Calculations on Ag on Si's site in diamond cubic Si [Fd-3m] (in its lowest form at each charge) with HSE (remark: the spin is unsure; it may have changed its form) yield a CTL (+1/0) from the valence band edge at +1% strain, [110] uniaxial loading, most favourable orientation of 0.231 eV.